Si₀.₅Ge₀.₅(100)-(2×1):H (1 H per dimer atom), reaction Ge-H* + HfCp(NMe2)3 → Ge-Hf(C5H5)(NMe2)2* + HNMe2 (HfCp(NMe2)3 = (cyclopentadienyl)tris(dimethylamido)hafnium), lateral cell area: 1.22 nm² by r²SCAN+rVV10 (remark: one random arrangement of the alloy) => Hf-Ge distance of the bond formed in the reaction, in the product geometry 2.81 Å